crystal & theory & remark & hole barrier [eV] \\
\hline
Rh on top of SiO₂ & r²SCAN with HSE06 band edges & a learned potential made the glass; doubtful & 4.386 \\
crystalline CuTa on amorphous Al2O3 with 2 O/nm² between them & r²SCAN with HSE06 band edges & a learned potential made the glass; doubtful & 4.25 \\
Pr₀.₇Ba₀.₃O₀.₈₂N₀.₃₅ deposited on GaN & r²SCAN with hybrid band edges & a learned potential made the glass; 4f levels left out & -0.818 \\
Sr₃Ru on top of ZrO₂ & r²SCAN with HSE06 band edges & a learned potential made the glass; doubtful & 4.352 \\
largely disordered AlIr on amorphous Al2O3 with 7 O/nm² between them & r²SCAN with HSE06 band edges & a learned potential made the glass; doubtful & 3.549 \\
La₃Sc on top of ZrO₂ & r²SCAN with HSE06 band edges & a learned potential made the glass; doubtful & 4.327 \\
Al₀.₇Hf₀.₃ON₀.₄₃ deposited on 4H-SiC & r²SCAN with hybrid band edges & a learned potential made the glass & 1.557 \\
MoP(101̄0) on top of Bi₄Si₃O₁₂(100) & r²SCAN+rVV10 with HSE06 band edges & this method failed a lab check: a barrier's change between two metals on one substrate & 2.86 \\